HSE06+D3 gives NbSeSH [R3m] a lattice parameter along the a axis of 3.343 angstrom, a cell length c of 19.37 angstrom, a ρ of 5.447 g/cm^3, a mean nearest-neighbour distance of 2.232 angstrom, a minimum first-shell distance around S of 2.498 angstrom and a longest S–X distance (X = first-shell neighbor) of 2.549 angstrom.